Simulation summary

We ran PBEsol on Mo2Rh3 in P-3m1, trigonal (at 10 GPa) and found that its calculated band gap is 0.00 eV.